Computed values

Si2 Ti1 (No. 153), Ni substituting for Ti (Ni(Ti)), site fraction 1/9
functional: GGA-PBEsol
substitution energy E_sub: 1.76 eV

Fe2 Mn1 Ni1 (No. 166), (11-20) surface plane, film 4.9 angstroms in thickness
functional: r²SCAN
magnetic moment per atom: 2.67 Bohr magnetons per atom

Ba1 P2 Pt2 Y1 (No. 164), (11-20) surface plane, film 10.3 angstroms in thickness
functional: r²SCAN
average distance from each atom to its closest neighbor: 2.606 Å
slab thickness between the outermost nuclei: 8.841 Å
closest atom–atom distance: 2.323 Å

Ti3W3Al2C4 (P3m1)
functional: HSE
formation energy: -0.47 eV/atom